{"formula": "arsenopyrite-type FeAsSe", "case": "at 600 kelvin", "xc": "DFT-r2SCAN", "frequency at 50% cumulative lattice thermal conductivity [cm-1]": 98, "frequency at 90% cumulative lattice thermal conductivity [cm-1]": 196}